Computed values

1. Cu2HgSiSe3S [Cm], F at the S position (F_S): r²SCAN with HSE06 band edges (1+/0) level relative to the valence band maximum 1.07 eV, (1+/0) level's depth below the conduction band minimum 0.01 eV
2. orthorhombic diruthenium trisilicide, Ga at the Si position (Ga_Si), 8d site (0.13, 0.4, 0.4): r²SCAN with HSE06 band edges (0/1-) level relative to the valence band maximum 0.00 eV, (0/1-) level's depth below the conduction band minimum 1.09 eV
3. AgZn2GaSe4 [I-42m], Mg at the Ga position (Mg_Ga): r²SCAN with HSE06 band edges (remark: further charges may be stable) (0/1-) level relative to the valence band maximum 0.13 eV, (0/1-) level's depth below the conduction band minimum 1.71 eV
4. IGZO (ZnInGaO4) [R3m], Br at the O position (Br_O), 3a (0, 0, 0.36): DD-RSH-CAM (remark: further charges may be stable) (1+/0) level relative to the valence band maximum 4.44 eV, (1+/0) level's depth below the conduction band minimum 0.03 eV
5. Ba2ZnN2 [I4/mmm], interstitial H: r²SCAN with HSE06 band edges (1+/0) level relative to the valence band maximum 1.26 eV, (1+/0) level's depth below the conduction band minimum 0.01 eV
6. beta-GaS [P63/mmc], As on S's site: HSE06 hybrid DFT (0/1-) level relative to the valence band maximum 0.59 eV, (0/1-) level's depth below the conduction band minimum 1.75 eV
7. Ba6Sc2Al4O15 [P2/c], Mg on Al's site, site 4g at 0.25 0.25 0.05: HSE06 hybrid DFT (remark: further charges may be stable) (0/1-) level relative to the valence band maximum 0.73 eV, (0/1-) level's depth below the conduction band minimum 4.64 eV
8. beta-magnesium molybdate, antisite Mo on the Mg sublattice (Mo_Mg), Wyckoff position 4i (0.2, 0, 0.36): r²SCAN with HSE06 band edges (remark: further charges may be stable) (1+/0) level relative to the valence band maximum 4.20 eV, (1+/0) level's depth below the conduction band minimum 1.00 eV, (0/1-) level relative to the valence band maximum 4.77 eV, (0/1-) level's depth below the conduction band minimum 0.43 eV
9. 2H-AlCuO2 [P63/mmc], Sm substituting for Cu: r²SCAN with HSE06 band edges (remark: 4f levels left out) (2+/1+) level relative to the valence band maximum 2.33 eV, (2+/1+) level's depth below the conduction band minimum 1.16 eV, (1+/0) level relative to the valence band maximum 3.25 eV, (1+/0) level's depth below the conduction band minimum 0.24 eV
10. Cu2BeSiS4 [I-42m], Al at the Si position (Al_Si): r²SCAN with HSE06 band edges (0/1-) level relative to the valence band maximum 0.02 eV, (0/1-) level's depth below the conduction band minimum 2.69 eV
11. MgZn2Se3 [Cc], Se-site vacancy (V_Se), 4a (0.39, 0.08, 0.13): DD-RSH-CAM (2+/0) level relative to the valence band maximum 2.09 eV, (2+/0) level's depth below the conduction band minimum 1.43 eV, (0/1-) level relative to the valence band maximum 3.32 eV, (0/1-) level's depth below the conduction band minimum 0.20 eV, (1-/2-) level relative to the valence band maximum 3.38 eV, (1-/2-) level's depth below the conduction band minimum 0.14 eV
12. zinc selenogallate (ZnGa2Se4) [P-42m], Si at the Ga position (Si_Ga): HSE06 hybrid DFT (1+/0) level relative to the valence band maximum 2.15 eV, (1+/0) level's depth below the conduction band minimum 0.02 eV